Simulation summary

| compound | symmetry | lab value | method | polycrystalline Young's modulus E [GPa] | elastic tensor component C11 [GPa] | elastic tensor component C12 [GPa] | elastic tensor component C13 [GPa] | elastic tensor component C33 [GPa] | elastic tensor component C44 [GPa] |
|---|---|---|---|---|---|---|---|---|---|
| alpha-SnSe | Pnma | Young's modulus = 39 GPa (α) | r2SCAN | 39.0 | 40.9 | 9.4 | 12.4 | 26.5 | 28.9 |